Relaxed structures from a DFT study of the reaction O-Ti(C5Me5)(OMe)2* + H2O → O-Ti(C5Me5)(OH)(OMe)* + MeOH (co-reactant's ligand exchange; following O-H* + Ti(C5Me5)(OMe)3 → O-Ti(C5Me5)(OMe)2* + MeOH; the grafted Ti is bonded to one O of the surface) on α-cristobalite SiO2(101) with 4.9 single silanols per nm²

They can include metastable forms, forms that only their symmetry keeps from distorting, and reference structures, such as a clean host or a free molecule. Many lattices were held, and may come from another functional. Learned potentials proposed many of the starting structures, and made any amorphous part.

A slab (12 C, 36 H, 66 O, 32 Si and 1 Ti atoms), relaxed in r2SCAN+rVV10 with the first 40 atoms held:
147
Lattice="12.8567 0 0 -2.0524 12.6918 0 0 0 27.5" pbc="T T F"
H 7.08 2.814 6
H 3.353 5.987 6
H -0.375 9.16 6
H 8.755 12.333 6
H 1.73 0.184 6.474
H 10.859 3.357 6.474
H 7.132 6.53 6.474
H 3.405 9.703 6.474
O 5.86 1.102 7.332
O 2.133 4.275 7.332
O 11.262 7.448 7.332
O 7.535 10.621 7.332
Si 6.589 2.542 7.355
Si 2.862 5.715 7.355
Si -0.866 8.888 7.355
Si 8.264 12.061 7.355
Si 2.254 0.294 7.843
O 9.266 0.518 7.774
Si 11.383 3.467 7.843
O 5.539 3.691 7.774
Si 7.656 6.64 7.843
O 1.812 6.864 7.774
Si 3.929 9.813 7.843
O 10.942 10.037 7.774
O 0 2.816 7.898
O 9.129 5.989 7.898
O 5.402 9.162 7.898
O 1.675 12.335 7.898
Si 5.232 0.017 8.345
O 2.383 1.84 8.29
Si 1.505 3.19 8.345
O 11.512 5.013 8.29
Si 10.634 6.363 8.345
O 7.785 8.186 8.29
Si 6.907 9.536 8.345
O 4.058 11.358 8.29
O 7.806 2.577 8.414
O 4.078 5.75 8.414
O 0.351 8.923 8.414
O 9.48 12.096 8.414
Si 9.111 1.723 8.847
Si 10.776 11.239 8.845
O 10.409 2.681 8.864
Si 5.377 4.89 8.855
O 6.679 5.848 8.865
Si 1.649 8.063 8.854
O 2.953 9.019 8.868
O -0.772 12.188 8.869
O 1.552 3.866 9.804
O 10.682 7.018 9.817
O 6.915 10.161 9.836
O 5.226 0.597 9.858
O 8.958 1.157 10.348
O 5.193 4.297 10.349
O 1.442 7.476 10.347
O 10.52 10.665 10.331
O 0.184 2.123 11.18
Si 0.904 3.574 11.243
O 9.187 5.369 11.194
Si 4.622 0.385 11.345
Si 10.003 6.765 11.25
O 5.449 8.552 11.304
Si 6.266 9.953 11.299
O 1.768 11.672 11.411
O -0.174 4.728 11.591
O 9.001 7.978 11.595
O 5.304 11.196 11.65
O 3.618 1.609 11.681
Si 11.063 10.844 11.84
Si 9.468 1.408 11.865
Si 5.683 4.523 11.879
Si 1.928 7.651 11.882
O -0.342 10.162 11.972
O 10.94 0.794 12.117
O 7.161 3.914 12.121
O 3.401 7.03 12.092
O 9.587 2.982 12.22
O 5.805 6.098 12.216
O -1.622 12.402 12.243
Si 12.499 1.12 12.338
Si 8.701 4.324 12.34
O 2.029 9.201 12.307
O 5.807 0.425 12.446
O 2.065 3.634 12.361
O 11.156 6.74 12.388
Si 4.931 7.449 12.377
O 7.442 9.93 12.413
Si 1.162 10.562 12.428
Si -0.391 5.855 12.734
O 8.42 0.669 12.829
Si 3.366 2.765 12.792
O 0.89 6.838 12.831
Si 8.769 9.081 12.758
O 10.027 10.1 12.841
Si 5.126 12.326 12.811
O 4.651 3.753 12.861
O -0.091 1.836 13.782
O 8.924 5.029 13.8
O 5.066 8.033 13.888
O 1.189 11.093 13.941
H 0.842 1.859 14.063
H 9.834 4.991 14.13
O 2.931 2.148 14.224
O -0.736 5.128 14.155
H 8.684 7.39 14.212
H 5.946 8.324 14.16
O 8.507 8.339 14.184
H -0.422 4.219 14.253
O 5.108 11.707 14.291
H -1.178 9.356 14.535
H 3.454 1.454 14.703
H 4.332 11.24 14.66
H -1.428 11.893 14.651
H 0.064 8.187 15.004
C -0.695 8.875 15.387
O 4.234 0.376 15.698
Ti 1.69 11.271 15.707
C -1.618 11.897 15.726
H 5.454 2.021 15.849
O 3.329 10.496 15.843
H 11.398 8.268 15.89
H 10.285 11.379 15.878
H 0.306 0.243 16.036
H 4.274 8.699 16.179
H 6.203 0.482 16.331
C -0.115 9.874 16.329
C 5.277 1.067 16.358
H 5.278 10.155 16.353
H 2.002 7.904 16.516
C 4.286 9.73 16.54
C -0.525 11.226 16.486
H 2.251 1.251 17.208
C 0.926 9.62 17.26
H 5.007 1.277 17.401
C 1.559 8.28 17.443
C 0.268 11.811 17.513
H 4.089 9.749 17.615
H 0.802 7.55 17.748
C 2.187 0.517 18.017
C 1.171 10.821 17.991
H 2.34 8.289 18.203
H 1.221 0.658 18.514
H 2.968 0.754 18.741
H 2.992 11.675 18.81
C 2.16 11.021 19.096
H 2.586 10.072 19.424
H 1.678 11.479 19.965

A slab (12 C, 38 H, 67 O, 32 Si and 1 Ti atoms), relaxed in r2SCAN+rVV10 with the first 40 atoms held:
150
Lattice="12.8567 0 0 -2.0524 12.6918 0 0 0 27.5" pbc="T T F"
H 7.08 2.814 6
H 3.353 5.987 6
H -0.375 9.16 6
H 8.755 12.333 6
H 1.73 0.184 6.474
H 10.859 3.357 6.474
H 7.132 6.53 6.474
H 3.405 9.703 6.474
O 5.86 1.102 7.332
O 2.133 4.275 7.332
O 11.262 7.448 7.332
O 7.535 10.621 7.332
Si 6.589 2.542 7.355
Si 2.862 5.715 7.355
Si -0.866 8.888 7.355
Si 8.264 12.061 7.355
Si 2.254 0.294 7.843
O 9.266 0.518 7.774
Si 11.383 3.467 7.843
O 5.539 3.691 7.774
Si 7.656 6.64 7.843
O 1.812 6.864 7.774
Si 3.929 9.813 7.843
O 10.942 10.037 7.774
O 0 2.816 7.898
O 9.129 5.989 7.898
O 5.402 9.162 7.898
O 1.675 12.335 7.898
Si 5.232 0.017 8.345
O 2.383 1.84 8.29
Si 1.505 3.19 8.345
O 11.512 5.013 8.29
Si 10.634 6.363 8.345
O 7.785 8.186 8.29
Si 6.907 9.536 8.345
O 4.058 11.358 8.29
O 7.806 2.577 8.414
O 4.078 5.75 8.414
O 0.351 8.923 8.414
O 9.48 12.096 8.414
Si 9.102 1.721 8.839
Si 10.776 11.239 8.849
O 10.411 2.669 8.868
Si 5.382 4.892 8.851
O 6.68 5.851 8.866
Si 1.65 8.064 8.853
O 2.953 9.021 8.868
O -0.774 12.191 8.869
O 1.532 3.81 9.839
O 10.703 7.024 9.813
O 6.936 10.174 9.829
O 5.24 0.606 9.856
O 8.838 1.144 10.315
O 5.229 4.292 10.345
O 1.466 7.468 10.345
O 10.547 10.657 10.337
O 9.325 5.291 11.187
Si 0.963 3.556 11.325
Si 10.066 6.727 11.256
O 5.508 8.516 11.26
Si 6.306 9.926 11.291
Si 4.675 0.372 11.353
O 0.254 2.109 11.38
O 1.807 11.669 11.402
O 9.008 7.889 11.617
O 3.677 1.589 11.738
O -0.09 4.723 11.701
O 5.319 11.137 11.674
O 10.936 0.626 11.781
Si 9.481 1.318 11.785
Si 11.094 10.813 11.85
Si 5.787 4.516 11.851
Si 1.996 7.651 11.865
O -0.296 10.151 11.969
O 7.261 3.894 12.068
O 3.467 7.014 12.055
O 9.665 2.876 12.179
O 5.895 6.087 12.197
Si 8.816 4.24 12.315
Si 4.999 7.425 12.346
O 2.103 9.206 12.273
O -1.634 12.355 12.31
O 5.87 0.401 12.443
Si 12.394 1.026 12.353
O 2.173 3.641 12.401
O 11.227 6.752 12.383
O 7.488 9.893 12.397
Si 1.211 10.549 12.41
O 8.494 0.592 12.823
Si 3.484 2.781 12.808
Si -0.319 5.898 12.796
Si 8.796 9.022 12.753
O 10.075 10.012 12.831
Si 5.175 12.283 12.821
O 4.776 3.75 12.855
O 0.974 6.869 12.85
O 12.183 1.579 13.847
O 9.04 4.915 13.788
O 5.13 8.02 13.854
O 1.26 11.069 13.93
H 9.95 4.876 14.122
H 6.023 8.248 14.145
O 8.503 8.306 14.19
H -0.065 2.181 14.315
O 3.154 2.233 14.305
O -0.677 5.293 14.258
H 8.743 7.373 14.252
O 5.148 11.69 14.312
H -1.341 9.412 14.624
H 3.632 1.471 14.738
H -0.058 4.649 14.654
H 4.391 11.181 14.66
H 0.07 8.372 14.815
H 10.927 11.482 14.938
H 1.807 2.931 15.027
H 1.071 0.245 15.203
O 0.913 3.256 15.312
C -0.697 8.932 15.358
O 4.345 0.339 15.678
Ti 1.767 11.233 15.688
C -1.436 12.077 15.705
H 5.666 1.906 15.817
O 3.378 10.41 15.833
H -1.302 8.195 15.899
H 0.814 3.005 16.235
H 4.2 8.557 16.193
C -0.098 9.913 16.308
H 5.32 9.934 16.262
H 6.288 0.349 16.402
C 5.402 0.991 16.359
H 1.805 7.796 16.45
H 10.641 12.473 16.367
C 4.309 9.596 16.512
C -0.432 11.286 16.47
H 2.5 1.253 17.22
C 0.933 9.602 17.236
H 5.097 1.268 17.377
C 1.498 8.232 17.406
C 0.389 11.816 17.507
H 4.167 9.671 17.594
H 0.737 7.565 17.827
C 2.361 0.521 18.023
C 1.236 10.779 17.98
H 2.36 8.215 18.073
H 1.381 0.705 18.478
H 3.121 0.716 18.782
H 3.069 11.577 18.822
C 2.233 10.919 19.086
H 2.652 9.953 19.369
H 1.761 11.344 19.977

A slab (12 C, 38 H, 67 O, 32 Si and 1 Ti atoms), relaxed in r2SCAN+rVV10 with the first 40 atoms held:
150
Lattice="12.8567 0 0 -2.0524 12.6918 0 0 0 27.5" pbc="T T F"
H 7.08 2.814 6
H 3.353 5.987 6
H -0.375 9.16 6
H 8.755 12.333 6
H 1.73 0.184 6.474
H 10.859 3.357 6.474
H 7.132 6.53 6.474
H 3.405 9.703 6.474
O 5.86 1.102 7.332
O 2.133 4.275 7.332
O 11.262 7.448 7.332
O 7.535 10.621 7.332
Si 6.589 2.542 7.355
Si 2.862 5.715 7.355
Si -0.866 8.888 7.355
Si 8.264 12.061 7.355
Si 2.254 0.294 7.843
O 9.266 0.518 7.774
Si 11.383 3.467 7.843
O 5.539 3.691 7.774
Si 7.656 6.64 7.843
O 1.812 6.864 7.774
Si 3.929 9.813 7.843
O 10.942 10.037 7.774
O 0 2.816 7.898
O 9.129 5.989 7.898
O 5.402 9.162 7.898
O 1.675 12.335 7.898
Si 5.232 0.017 8.345
O 2.383 1.84 8.29
Si 1.505 3.19 8.345
O 11.512 5.013 8.29
Si 10.634 6.363 8.345
O 7.785 8.186 8.29
Si 6.907 9.536 8.345
O 4.058 11.358 8.29
O 7.806 2.577 8.414
O 4.078 5.75 8.414
O 0.351 8.923 8.414
O 9.48 12.096 8.414
Si 9.108 1.721 8.849
Si 5.381 4.894 8.849
Si 10.777 11.242 8.841
O 10.411 2.675 8.866
O 6.681 5.852 8.863
Si 1.649 8.062 8.852
O 2.95 9.02 8.868
O -0.771 12.19 8.871
O 1.549 3.819 9.828
O 10.697 7.029 9.811
O 6.932 10.169 9.832
O 5.189 0.586 9.863
O 8.921 1.156 10.348
O 5.229 4.309 10.346
O 1.449 7.443 10.331
O 10.524 10.681 10.332
O 9.315 5.29 11.177
O 0.251 2.08 11.301
Si 0.958 3.539 11.298
Si 10.054 6.726 11.25
O 5.459 8.564 11.289
Si 6.292 9.951 11.296
Si 4.64 0.409 11.377
O 1.801 11.695 11.538
O -0.135 4.683 11.641
O 8.993 7.885 11.613
O 3.652 1.639 11.745
O 5.335 11.191 11.66
Si 11.1 10.789 11.831
Si 9.495 1.348 11.85
Si 5.771 4.566 11.852
Si 1.98 7.612 11.852
O -0.296 10.12 11.906
O 10.968 0.7 11.983
O 3.453 6.98 12.031
O 7.237 3.924 12.078
O 9.637 2.909 12.249
O 5.907 6.141 12.179
O 2.094 9.17 12.247
Si 8.785 4.277 12.331
O -1.597 12.328 12.34
O 5.881 0.491 12.409
Si 12.49 1.044 12.384
O 2.134 3.648 12.395
O 11.221 6.742 12.374
Si 4.965 7.447 12.355
O 7.477 9.893 12.402
Si 1.192 10.496 12.451
Si -0.339 5.847 12.747
Si 3.477 2.84 12.834
O 0.956 6.811 12.825
Si 8.786 9.017 12.751
O 10.072 10.005 12.808
Si 5.142 12.324 12.811
O 8.493 0.595 12.857
O 4.739 3.843 12.853
O 8.997 4.999 13.785
O -0.236 1.693 13.869
O 5.032 8.019 13.874
O 1.137 10.878 14
H 9.908 4.976 14.118
H -0.345 12.512 14.064
O -0.707 5.166 14.187
H 8.674 7.357 14.231
O 8.539 8.314 14.197
H 5.877 8.371 14.176
O 3.301 2.284 14.336
H -0.339 4.287 14.343
O 4.985 11.694 14.28
H 2.667 1.471 14.431
H 0.432 1.275 14.452
H -1.341 9.084 14.467
H 4.095 11.52 14.652
H 0.196 8.269 14.788
H 10.489 11.164 14.84
O 1.959 0.279 14.878
C -0.693 8.699 15.255
H -1.229 7.879 15.749
Ti 1.121 11.552 15.741
H 3.641 1.503 15.834
O 2.934 11.18 15.949
C 10.519 11.362 15.912
H 5.906 0.921 16.075
H 10.325 12.423 16.073
C -0.334 9.751 16.243
H 2.264 8.368 16.298
H 4.299 9.678 16.274
H 9.69 10.797 16.354
O 3.861 0.826 16.514
C -1.055 10.937 16.533
C 3.943 10.603 16.742
H 4.794 11.289 16.814
C 5.216 1.109 16.901
C 0.764 9.666 17.149
H 5.281 2.153 17.215
C 1.669 8.48 17.21
H 1.072 7.568 17.31
H 1.001 0.944 17.408
C -0.382 11.609 17.588
H 5.473 0.462 17.736
H 3.585 10.376 17.748
C 0.726 10.812 17.99
H 2.357 8.526 18.054
C 1.258 0.219 18.186
H 0.376 0.095 18.824
H 2.056 0.652 18.79
H 2.229 11.987 19.028
C 1.589 11.112 19.173
H 2.23 10.268 19.429
H 0.962 11.324 20.045

A slab (12 C, 38 H, 67 O, 32 Si and 1 Ti atoms), relaxed in r2SCAN+rVV10 with the first 40 atoms held:
150
Lattice="12.8567 0 0 -2.0524 12.6918 0 0 0 27.5" pbc="T T F"
H 7.08 2.814 6
H 3.353 5.987 6
H -0.375 9.16 6
H 8.755 12.333 6
H 1.73 0.184 6.474
H 10.859 3.357 6.474
H 7.132 6.53 6.474
H 3.405 9.703 6.474
O 5.86 1.102 7.332
O 2.133 4.275 7.332
O 11.262 7.448 7.332
O 7.535 10.621 7.332
Si 6.589 2.542 7.355
Si 2.862 5.715 7.355
Si -0.866 8.888 7.355
Si 8.264 12.061 7.355
Si 2.254 0.294 7.843
O 9.266 0.518 7.774
Si 11.383 3.467 7.843
O 5.539 3.691 7.774
Si 7.656 6.64 7.843
O 1.812 6.864 7.774
Si 3.929 9.813 7.843
O 10.942 10.037 7.774
O 0 2.816 7.898
O 9.129 5.989 7.898
O 5.402 9.162 7.898
O 1.675 12.335 7.898
Si 5.232 0.017 8.345
O 2.383 1.84 8.29
Si 1.505 3.19 8.345
O 11.512 5.013 8.29
Si 10.634 6.363 8.345
O 7.785 8.186 8.29
Si 6.907 9.536 8.345
O 4.058 11.358 8.29
O 7.806 2.577 8.414
O 4.078 5.75 8.414
O 0.351 8.923 8.414
O 9.48 12.096 8.414
Si 9.099 1.725 8.833
Si 10.777 11.239 8.85
O 10.414 2.664 8.87
Si 5.382 4.891 8.853
O 6.681 5.852 8.865
Si 1.65 8.062 8.857
O 2.953 9.019 8.867
O -0.774 12.192 8.869
O 1.539 3.822 9.83
O 10.7 7.012 9.818
O 6.94 10.171 9.829
O 5.244 0.604 9.856
O 8.796 1.173 10.313
O 5.247 4.286 10.347
O 1.464 7.462 10.347
O 10.548 10.673 10.345
O 9.392 5.223 11.2
O 5.554 8.464 11.248
O 0.3 2.064 11.314
Si 0.993 3.53 11.318
Si 10.096 6.682 11.27
Si 6.327 9.886 11.293
Si 4.703 0.349 11.36
O 1.866 11.628 11.405
O 10.943 0.627 11.669
O -0.091 4.657 11.724
O 9.017 7.818 11.655
O 5.319 11.073 11.697
Si 9.471 1.282 11.766
O 3.691 1.542 11.765
Si 5.806 4.486 11.857
Si 2.004 7.618 11.869
O -0.274 10.164 11.945
Si 11.105 10.792 11.857
O 3.486 6.994 12.026
O 7.291 3.872 12.064
O 5.91 6.053 12.225
Si 12.395 1.003 12.263
O 9.68 2.817 12.27
Si 8.84 4.209 12.341
Si 5.015 7.395 12.343
O 2.098 9.168 12.296
O 5.919 0.388 12.428
O 2.209 3.614 12.374
O 11.266 6.716 12.382
O 7.522 9.862 12.385
Si 1.235 10.53 12.418
O -1.658 12.336 12.357
O 8.546 0.502 12.815
Si 3.5 2.746 12.83
Si -0.296 5.842 12.819
O 1.006 6.802 12.849
Si 8.817 8.98 12.765
O 10.106 9.959 12.825
Si 5.19 12.231 12.832
O 4.806 3.704 12.851
O 12.193 1.643 13.763
H 11.453 2.265 13.793
O 9.055 4.901 13.805
O 5.121 8.013 13.843
O 1.257 11.06 13.931
H 9.972 4.953 14.121
H 6.006 8.246 14.152
O 8.51 8.3 14.215
O 3.158 2.235 14.325
O -0.677 5.237 14.269
H 8.732 7.364 14.297
O 5.149 11.662 14.329
H -0.767 9.255 14.364
H -0.044 4.611 14.72
H 4.381 11.179 14.696
H 3.626 1.48 14.77
H 10.85 11.352 14.932
H 0.369 2.605 14.981
H 0.989 0.143 15.067
H 1.74 3.209 15.164
O 0.811 3.355 15.416
H -0.211 7.956 15.42
C -0.745 8.907 15.399
C -1.502 12.011 15.638
O 4.365 0.325 15.686
H 5.758 1.832 15.724
H 11.071 8.712 15.684
Ti 1.747 11.24 15.701
O 3.36 10.412 15.854
H 4.232 8.581 16.208
C 5.431 0.987 16.34
C -0.126 9.905 16.32
H 10.595 12.451 16.293
H 5.297 9.995 16.361
C -0.477 11.279 16.434
H 6.282 0.31 16.473
H 1.892 7.841 16.599
C 4.288 9.616 16.555
H 2.132 1.272 17.1
H 5.11 1.372 17.315
C 0.895 9.636 17.271
C 1.481 8.283 17.511
C 0.322 11.856 17.459
H 4.095 9.657 17.631
C 2.27 0.575 17.93
H 0.707 7.599 17.873
C 1.175 10.844 17.977
H 2.276 8.305 18.256
H 3.157 0.882 18.488
H 1.408 0.693 18.596
H 2.954 11.742 18.832
C 2.152 11.041 19.092
H 2.619 10.101 19.389
H 1.649 11.449 19.975

A slab (12 C, 38 H, 67 O, 32 Si and 1 Ti atoms), relaxed in r2SCAN+rVV10 with the first 40 atoms held:
150
Lattice="12.8567 0 0 -2.0524 12.6918 0 0 0 27.5" pbc="T T F"
H 7.08 2.814 6
H 3.353 5.987 6
H -0.375 9.16 6
H 8.755 12.333 6
H 1.73 0.184 6.474
H 10.859 3.357 6.474
H 7.132 6.53 6.474
H 3.405 9.703 6.474
O 5.86 1.102 7.332
O 2.133 4.275 7.332
O 11.262 7.448 7.332
O 7.535 10.621 7.332
Si 6.589 2.542 7.355
Si 2.862 5.715 7.355
Si -0.866 8.888 7.355
Si 8.264 12.061 7.355
Si 2.254 0.294 7.843
O 9.266 0.518 7.774
Si 11.383 3.467 7.843
O 5.539 3.691 7.774
Si 7.656 6.64 7.843
O 1.812 6.864 7.774
Si 3.929 9.813 7.843
O 10.942 10.037 7.774
O 0 2.816 7.898
O 9.129 5.989 7.898
O 5.402 9.162 7.898
O 1.675 12.335 7.898
Si 5.232 0.017 8.345
O 2.383 1.84 8.29
Si 1.505 3.19 8.345
O 11.512 5.013 8.29
Si 10.634 6.363 8.345
O 7.785 8.186 8.29
Si 6.907 9.536 8.345
O 4.058 11.358 8.29
O 7.806 2.577 8.414
O 4.078 5.75 8.414
O 0.351 8.923 8.414
O 9.48 12.096 8.414
Si 9.103 1.723 8.84
Si 10.776 11.24 8.849
O 10.412 2.67 8.867
Si 5.38 4.891 8.851
O 6.68 5.85 8.865
Si 1.649 8.063 8.855
O 2.953 9.019 8.868
O -0.772 12.189 8.869
O 1.557 3.836 9.821
O 10.698 7.01 9.82
O 6.933 10.163 9.833
O 5.232 0.601 9.859
O 8.854 1.164 10.327
O 5.22 4.29 10.344
O 1.455 7.465 10.346
O 10.536 10.678 10.343
O 0.237 2.093 11.25
O 9.295 5.279 11.189
Si 0.957 3.544 11.284
Si 10.057 6.706 11.262
O 5.507 8.501 11.273
Si 6.304 9.912 11.297
Si 4.668 0.357 11.356
O 1.825 11.639 11.405
O 9.016 7.882 11.628
O 3.656 1.558 11.746
O -0.118 4.692 11.652
O 5.319 11.125 11.678
O 10.94 0.669 11.84
Si 9.471 1.33 11.809
Si 5.754 4.5 11.859
Si 1.974 7.626 11.872
Si 11.086 10.822 11.856
O -0.305 10.161 11.955
O 7.232 3.878 12.077
O 3.452 7.001 12.053
O 9.645 2.884 12.244
O 5.872 6.07 12.216
Si 12.436 1.055 12.308
Si 8.778 4.248 12.332
O 2.069 9.177 12.299
O -1.637 12.366 12.329
O 5.87 0.397 12.439
O 2.143 3.611 12.378
O 11.212 6.697 12.394
Si 4.981 7.413 12.355
O 7.487 9.879 12.402
Si 1.203 10.537 12.419
O 8.488 0.577 12.829
Si 3.445 2.751 12.817
O 4.736 3.731 12.849
Si -0.329 5.837 12.784
O 0.962 6.813 12.845
Si 8.802 9.016 12.763
O 10.072 10.018 12.833
Si 5.165 12.27 12.825
O 12.48 1.697 13.803
O 8.983 4.951 13.795
H 12.054 2.552 13.932
O 5.092 8.009 13.864
O 1.231 11.064 13.934
H 9.888 4.934 14.141
O -0.673 5.158 14.215
H 8.707 7.355 14.244
H 5.97 8.289 14.153
O 8.523 8.302 14.202
O 3.1 2.23 14.311
H -0.82 9.259 14.349
O 5.128 11.674 14.314
H 0.052 4.69 14.711
H 4.354 11.2 14.675
H 3.558 1.472 14.76
H 10.867 11.33 14.912
H 1.754 3.186 15.09
H 0.872 0.174 15.222
H -0.191 7.942 15.338
C -0.757 8.875 15.369
O 1.221 3.861 15.563
O 4.291 0.33 15.707
H 11.075 8.636 15.676
Ti 1.711 11.231 15.704
C -1.558 11.955 15.693
H 5.662 1.857 15.784
O 3.341 10.434 15.849
H 1.878 4.48 15.897
H 4.219 8.606 16.201
C -0.142 9.859 16.307
H 5.288 10.019 16.312
C 5.359 0.981 16.369
H 10.485 12.265 16.36
H 6.223 0.313 16.459
H 1.913 7.83 16.497
C 4.284 9.644 16.536
C -0.507 11.225 16.456
H 2.102 1.206 17.185
C 0.891 9.578 17.242
H 5.052 1.318 17.367
C 1.505 8.229 17.431
C 0.292 11.784 17.492
H 4.121 9.697 17.617
H 0.749 7.517 17.783
C 2.231 0.49 18
C 1.161 10.77 17.978
H 2.311 8.244 18.165
H 3.111 0.783 18.576
H 1.36 0.588 18.658
H 2.908 11.693 18.865
C 2.138 10.949 19.096
H 2.647 10.017 19.343
H 1.626 11.291 20.001

A slab (12 C, 38 H, 67 O, 32 Si and 1 Ti atoms), relaxed in r2SCAN+rVV10 with the first 40 atoms held:
150
Lattice="12.8567 0 0 -2.0524 12.6918 0 0 0 27.5" pbc="T T F"
H 7.08 2.814 6
H 3.353 5.987 6
H -0.375 9.16 6
H 8.755 12.333 6
H 1.73 0.184 6.474
H 10.859 3.357 6.474
H 7.132 6.53 6.474
H 3.405 9.703 6.474
O 5.86 1.102 7.332
O 2.133 4.275 7.332
O 11.262 7.448 7.332
O 7.535 10.621 7.332
Si 6.589 2.542 7.355
Si 2.862 5.715 7.355
Si -0.866 8.888 7.355
Si 8.264 12.061 7.355
Si 2.254 0.294 7.843
O 9.266 0.518 7.774
Si 11.383 3.467 7.843
O 5.539 3.691 7.774
Si 7.656 6.64 7.843
O 1.812 6.864 7.774
Si 3.929 9.813 7.843
O 10.942 10.037 7.774
O 0 2.816 7.898
O 9.129 5.989 7.898
O 5.402 9.162 7.898
O 1.675 12.335 7.898
Si 5.232 0.017 8.345
O 2.383 1.84 8.29
Si 1.505 3.19 8.345
O 11.512 5.013 8.29
Si 10.634 6.363 8.345
O 7.785 8.186 8.29
Si 6.907 9.536 8.345
O 4.058 11.358 8.29
O 7.806 2.577 8.414
O 4.078 5.75 8.414
O 0.351 8.923 8.414
O 9.48 12.096 8.414
Si 9.102 1.722 8.842
Si 5.378 4.893 8.847
O 10.411 2.67 8.867
O 6.68 5.849 8.865
Si 1.648 8.062 8.857
O 2.953 9.017 8.868
Si 10.777 11.241 8.854
O -0.77 12.187 8.867
O 1.587 3.818 9.829
O 10.697 7.013 9.82
O 6.928 10.162 9.834
O 5.242 0.591 9.86
O 8.846 1.165 10.328
O 5.196 4.296 10.335
O 1.443 7.467 10.349
O 10.538 10.706 10.36
O 0.237 2.064 11.227
O 9.256 5.307 11.177
Si 0.956 3.509 11.274
Si 10.044 6.718 11.257
O 5.461 8.526 11.267
Si 6.282 9.924 11.293
Si 4.66 0.355 11.35
O 1.809 11.64 11.407
O -0.124 4.673 11.593
O 9.023 7.908 11.626
O 3.656 1.575 11.704
O 5.313 11.153 11.667
Si 9.447 1.354 11.815
Si 5.724 4.522 11.848
O 10.912 0.691 11.858
Si 1.942 7.626 11.883
Si 11.06 10.862 11.883
O -0.333 10.199 12.002
O 7.195 3.891 12.06
O 3.422 7.009 12.071
O 9.608 2.916 12.221
O 5.848 6.093 12.196
Si 12.398 1.098 12.336
Si 8.736 4.27 12.313
O 2.022 9.173 12.318
O 2.099 3.558 12.422
O 11.203 6.677 12.389
Si 4.953 7.432 12.352
O 7.456 9.872 12.407
Si 1.186 10.553 12.439
O -1.673 12.401 12.375
O 5.841 0.397 12.455
Si -0.34 5.796 12.735
O 8.455 0.612 12.834
Si 3.449 2.739 12.806
O 4.7 3.763 12.837
O 0.927 6.793 12.844
Si 8.785 9.031 12.767
O 10.037 10.052 12.848
Si 5.15 12.284 12.827
O 12.27 1.886 13.738
O 8.914 4.983 13.777
O 5.081 8.026 13.86
O 1.256 11.091 13.949
H 12.154 4.052 14.027
H 5.957 8.32 14.137
H 9.802 4.943 14.156
O -0.621 5.014 14.15
H 8.653 7.345 14.216
O 8.52 8.302 14.201
O 3.193 2.151 14.293
O 5.13 11.67 14.309
H 0.094 2.074 14.435
H -0.872 9.308 14.362
H 3.692 1.407 14.731
H 4.365 11.182 14.671
H -1.066 12.513 14.837
H 1.88 2.668 15.215
H -0.116 7.987 15.256
H 10.611 11.282 15.251
C -0.73 8.885 15.358
O 0.995 2.814 15.627
H 0.84 3.765 15.567
O 4.356 0.312 15.741
H 11.136 8.576 15.712
Ti 1.747 11.22 15.722
C -1.508 11.967 15.676
O 3.362 10.399 15.849
H 5.71 1.851 15.856
H 4.261 8.582 16.208
H 0.023 0.006 16.299
C -0.114 9.86 16.304
H 5.311 10.01 16.331
C 5.414 0.96 16.422
H 6.283 0.299 16.502
H 1.933 7.819 16.493
C 4.31 9.62 16.544
C -0.479 11.226 16.464
C 0.911 9.566 17.243
H 2.092 1.203 17.254
H 5.097 1.276 17.423
C 1.516 8.212 17.425
C 0.319 11.773 17.508
H 4.134 9.67 17.622
H 0.753 7.5 17.758
C 2.261 0.469 18.044
C 1.182 10.751 17.988
H 2.313 8.214 18.168
H 3.156 0.758 18.598
H 1.413 0.541 18.735
H 2.937 11.649 18.891
C 2.152 10.918 19.114
H 2.641 9.976 19.367
H 1.637 11.27 20.014
